Calculated properties

PBE0-D3(BJ)//ωB97X-D3(BJ) predicts that gaseous Ti(NEtMe)2 (name: bis(ethylmethylamido)titanium) (remark: not checked against measurements) has a vertical ionization energy of 5.72 eV, an IE_ad (rearranged cation structure) of 5.24 eV, a vertical EA of 0.15 eV, an electron affinity E(optimized neutral) − E(optimized anion) of 0.21 eV and an anion vertical electron detachment energy (VEDE) of 0.26 eV.
rev-vdW-DF2 gives solid Hf(C15H27NSi)(C5H5)(Me) (C15H27NSi has SMILES Cc1c(C)c(C)[c-]([Si](C)(C)[N-]C(C)(C)C)c1C) (molecular crystal, space group Pna21, 4 formula units per primitive cell, hypothetical packing copied from the Zr analogue, an ordered model of a disordered crystal) a mass per unit volume of 1.616 g/cm3, a shortest lattice parameter of 10.197 Å, a median of the three unit-cell edge lengths of 13.077 Å and a longest lattice parameter of 15.660 Å.
optB88-vdW//rev-vdW-DF2 gives the reaction Ru(C2H5)Cp(CO)2* + O* → Ru(CH3CH)Cp(CO)2* + OH* on Ru(10-11) (remark: the same calculation in rev-vdW-DF2 missed its lab check) an activation barrier with respect to the separately adsorbed reactants of 1.54 eV.
r²SCAN predicts that ScRu3C (Pm-3m, cubic) (remark: not checked against measurements) has a specific Sharvin conductance, (001) plane of 0.614 ×10¹⁵ S/m², a specific Sharvin conductance, (110) plane of 0.556 ×10¹⁵ S/m², a specific Sharvin conductance, (111) plane of 0.560 ×10¹⁵ S/m² and a ⟨G/A⟩ in the ballistic limit, averaged over all plane normals of 0.575 ×10¹⁵ S/m².
ωB97M-V/C-PCM//B3LYP-D4 gives the aqueous cleavage of the Si-N bond of Si(OH)-NH at a corner of the cage Si4(NH)6, whose other corners bear H (a cluster model of silicon nitride) by OH⁻ (3 further explicit waters, etchant at 1 mol/L, associative path) (remark: this method missed its lab check) a Gibbs free energy of the reactant complex relative to the separated reactants at 25 °C of -8.5 kJ/mol, a Gibbs free energy of the first transition state (Si-O bond formation and H transfer) relative to the separated reactants at 25 °C of 55.2 kJ/mol, a ΔG(separated reactants → intermediate adduct) at 25 °C of 25.1 kJ/mol, a Gibbs free energy ΔG at 25 °C of the second transition state, involving cleavage of the Si–N bond and 2 hydrogen transfers, referenced to infinitely separated reactants of 36.2 kJ/mol and a ΔG of the product complex vs. separated reactants (25 °C) of -96.9 kJ/mol.
r2SCAN-D4//PBE0-D3(BJ) predicts that the gas-phase reaction Si(NMe2)3(OEt) → SiH(NMe2)3 + MeCHO (remark: not checked against measurements) has a ΔH^‡(298 K), single step of 278.7 kJ/mol.
HSE06-D3(BJ)//r2SCAN+rVV10 predicts that H2 adsorbed on Si(100)-(2×1), with one H on each dimer atom, carrying the product of Si-H* + MoCl5 → Si-MoCl4* + HCl (A = 1.18 nm² per cell) (remark: not checked against measurements) has an energy of molecular adsorption, with negative values meaning bound of -0.04 eV.
ωB97M-V/SMD//B3LYP-D4 predicts that Ga–As hydrolysis (cluster: Ga(OH)2(H2O)-AsH2, model for: GaAs, reagent and solvent: water) (hydrolytic cleavage in neat water with 3 additional explicit waters) (remark: this method missed its lab check; the change with temperature is unreliable; rough, as its top isn't a saddle; the metal has fewer neighbors than in many solids, so may react far more easily than its film; the metal may hold too few waters; ωB97M-V's barriers on metals are below measured ones) has a maximum Gibbs energy rise from the reactants or any minimum to a later transition state at 80 °C of 98.0 kJ/mol, a log₁₀(k_TST/s⁻¹) per bond (pure H₂O, 80 °C) of -1.6, a maximum Gibbs energy rise from the reactants or any minimum to a later transition state at 160 °C of 109.8 kJ/mol and a log₁₀(k_TST/s⁻¹) per bond (pure H₂O, 160 °C) of -0.3.
r2SCAN+rVV10 gives one chromium atom on an unsupported 1H-phase WS2 monolayer with one sulfur vacancy on the upper side (at the site where it settles coming from above, 80 atoms per repeat unit of the sheet) an absolute HOMO level on the vacuum scale, atom side of -5.07 eV and a LUMO energy relative to the vacuum level on the atom's side of -4.48 eV.
r2SCAN+rVV10 predicts that V adatom on a free-standing 1T-HfSe2 monolayer with a nearest-neighbour Se divacancy across the layer, one vacancy in the top and one in the bottom face (adatom at its binding site) (remark: the spin state depends on the k-mesh) has a Hirshfeld-partitioned spin magnetization on V of 3.03 Bohr magnetons and a net spin moment of 1 Bohr magnetons.
HSE gives a N_As-V_As pair in zinc-blende GaAs (F-43m, cubic) (in the lowest-energy configuration along its migration path) (remark: a rival form or path lies close; the same calculation in r2SCAN missed its lab check) a lowest eigenvalue of the elastic dipole tensor in charge state +1, with the Fermi level at the VBM (positive for lattice expansion) of -24.6 eV, an intermediate principal value of the force dipole tensor (elastic dipole, positive for dilation of the crystal) in the +1 charge state, EF at the valence band top of -14.7 eV and a P_max(q = +1, EF = E_VBM), largest eigenvalue of the elastic dipole tensor (positive = expansion) of -9.5 eV.
r²SCAN predicts that Mo substituting for Si at the coincidence interface of tetragonal MoSi2(110) with Ru(0001) (1.24 nm² per antisite atom, 7:19 coincidence of surface unit cells, 4.2° in-plane rotation, strain in Ru of 1.6% and 1.3%) (remark: this method missed its lab check; an idealized interface, with no sites tried inside the Ru; the conductor would break within itself first) has a ΔW_sep per antisite (Rice–Wang), antisite on the MoSi2 fracture surface, negative if embrittling of -0.19 eV and a change in work of separation normalized by interface area, antisite atom on the MoSi2 fracture surface of -0.02 J m-2.
a mean-field microkinetic model on r2SCAN+rVV10//rev-vdW-DF2 (worse than guessing on published processes) gives thermal Rh ALD on a Rh(111) substrate (precursor: Rh(EtCp)(1,3-CHD), first co-reactant: O2, second co-reactant: H2) (doses: 10 Pa for 2 s then 100 Pa for 10 s then 100 Pa for 10 s, with 5 s purges, chd: 1,3-cyclohexadiene) (remark: this model missed its lab check; the model has no sink for the precursor's carbon, so any that stays limits growth; the slab's lower magnetic state isn't used) a lowest deposition temperature within the ALD window, scanned from 50 to 400 °C of 150 °C.
scalar-relativistic LDA gives the Y + Os system (two neutral atoms in free space) (lowest electronic state found, relative to the separated-atom limit) (remark: not checked against measurements) a pair potential V(r) at r = 0.35 Å of 9979.5 eV, a pair potential V(r) at r = 0.4 Å of 6857.0 eV, a pair potential V(r) at r = 0.45 Å of 4814.6 eV, a pair potential V(r) at r = 0.5 Å of 3402.2 eV, a pair potential V(r) at r = 0.6 Å of 1798.6 eV and a pair potential V(r) at r = 0.7 Å of 1028.6 eV.
HSE predicts that Nb on B's site in h-BN (P63/mmc) (remark: less sure for a partly filled d or f shell; the host's gap may be too narrow) has a (−/2−) CTL above the VBM of 5.12 eV and a (−/2−) CTL below the CBM of 0.39 eV.
r2SCAN+rVV10 predicts that the reaction Si-O + H2O → Si-OH + H-O of one molecule with one Si-O bond in glassy phosphosilicate network of composition Si32P4O74 with 0.125 P atoms per Si (final state, one representative site with initial d(Si–O) = 1.6 Å and ∠Si–O–Si = 161°, attacked Si neighbors 4 O, leaving O neighbors 2 Si) (remark: the glass is a bond-switching model) has a Si–O distance for the scissile bond (attacked to departing atom) of 2.46 Å, an internuclear distance r between the attacked silicon and the oxygen of the attacking molecule of 1.67 Å, an O–H distance (O from the molecule, H the transferred atom) of 3.22 Å and a separation between the departing oxygen and the hydrogen being transferred of 0.98 Å.
LAK on r2SCAN geometries gives P63mc ZnO containing 1.2×10²¹ cm⁻³ of Ti_Zn substitutional defects (2.78% of Zn sites) (periodic neutral impurities, r2SCAN lattice of the undoped host, spin-orbit coupling neglected) (remark: not checked against measurements) a mean energy of the lowest Ti d level in the conduction band (above the valence band edge) of 3.11 eV, a bottom of the lowest Ti d level in the conduction band (above the valence band edge) of 3.04 eV, a top of the lowest Ti d level in the conduction band (above the valence band edge) of 3.13 eV, a filling of the lowest Ti d level in the conduction band of 1 % and a share on Ti of the lowest Ti d level in the conduction band of 74 %.
r²SCAN predicts that Sc-substituted wurtzite AlN (8.33% cation-site substitution) ((0001) thin film, in-plane biaxial strain +1%, one Al44Sc4N48 quasirandom supercell, homogeneous ferroelectric switching along the path through the planar h-BN-like configuration) (remark: the same calculation in r2SCAN+rVV10 missed its lab check; real films switch at far lower fields) has a forward intrinsic coercive field (maximum-slope estimate from the switching path) of 31.0 MV/cm and an intrinsic Ec from the steepest slope of the path (backward) of 31.0 MV/cm.
LAK with a full core hole on r2SCAN geometries predicts that an O atom (neighbours In at 2.15 Å (which has 6 O), In at 2.17 Å (5 O), In at 2.26 Å (6 O), In at 2.42 Å (6 O)) in amorphous oxide with a metal composition of In:Ga:Zn = 10:1:1 (quenched structure 3, no defects, broadening of 1 eV, energy axis shifted so the ZnO peak matches experiment) (remark: not checked against measurements; a learned potential made the glass) has an O K-edge XANES peak height (absolute cross section, peak 1 of 4) of 0.93 Mb, an O K-edge XAS intensity at the top of peak 2 of 4 (as a cross section) of 0.86 Mb, an O K-edge XANES intensity at the top of peak 3 of 4 (as a cross section) of 0.48 Mb and a σ_abs at the 4th of 4 O K-edge maxima of 0.25 Mb.
r2SCAN + Boltzmann transport with a constant mean free path gives YPdPb (P-62m, hexagonal) (r2SCAN-optimized geometry) (remark: this method missed its lab check; so anisotropic that a polycrystal's value can lie far from the mean) an ordinary Hall coefficient R0 at 295 K in a weak field parallel to a (negative for electron-like carriers) of -0.150 ×10⁻¹⁰ m³/C, a low-field ordinary RH (295 K, H ∥ c) of 26.8 ×10⁻¹⁰ m³/C and an orientationally averaged weak-field ordinary Hall coefficient at 295 K of 8.83 ×10⁻¹⁰ m³/C.
r²SCAN gives the Sn_P defect in zinc-blende AlP a Bader charge of the Sn atom in charge state 0 of -1.77 e and a Bader charge of the Sn atom in charge state -1 of -2.22 e.
r²SCAN predicts that an In atom (bonded to 5 O; to 6 O without the defect; 2.82 Å from the defect) at interstitial H (charge +1; as a hydroxyl; nearest metals In at 2.6 Å, Zn at 2.6 Å, In at 2.7 Å, In at 2.8 Å and Ga at 3.2 Å) in amorphous oxide with a metal composition of In:Ga:Zn = 4:1:1 (remark: such values missed their lab check, which had only other elements; a learned potential made the glass) has a ¹¹⁵In nuclear quadrupole coupling constant (C_Q) of 222 MHz and an EFG tensor asymmetry of 0.81.
ωB97X-D3(BJ) gives gaseous ZnCl2(NMe3)⁻ (doublet, anion of: dichloro(trimethylamine)zinc) a distance from the zinc centre to a ligand chlorine atom of 2.333 Å, a d(Zn–N) of 2.291 Å, an angle Cl-Zn-Cl of 115 degrees and a θ(Cl–Zn–N) of 94 degrees.
rev-vdW-DF2 gives CHCHC(C)O* → CCHC(C)O* + H* on Mo(321) (remark: this method missed its lab check) a transition-state energy relative to the adsorbed reactant of 0.52 eV.